First-principles data

Task: estimate the r²SCAN+rVV10 result for a neutral vacancy on the tellurium sublattice (VTe) in Mg2Zn3As2Te2 in P-421m (Te-rich conditions).
Answer: formation enthalpy 3.09 eV

Task: estimate the DFT (r2SCAN) result for ScZr4Ge3 in I4/mcm.
Answer: magnetic moment per atom 0.00 μ_B/atom

Task: estimate the DFT (r2SCAN) result for KLa4SiTe4 in R-3m.
Answer: D_calc 5.31 g/cc, energy relative to competing phases 31 meV atom⁻¹, E_coh 4.66 eV/atom and electronic DOS g(E_F) 0.26 per eV per atom

Task: estimate the r²SCAN+rVV10 result for CdIn4Sb4S in R3m.
Answer: shear modulus G 21 GPa and modulus of elasticity 55 GPa